Crystal  System  Functional  Remark  Electric quadrupole interaction constant C_Q(⁶⁷Zn) [MHz]
amorphous-phase InGaZnO4  Zn atom (bonded to 4 O; 2.34 Å from the defect) at interstitial H (charge +1; as a hydroxyl; nearest metals Zn at 2.3 Å, In at 2.5 Å, Zn at 2.6 Å, Ga at 2.6 Å and Zn at 2.8 Å)  HSE06 on r²SCAN geometries  such values missed their lab check; a learned potential made the glass  31.2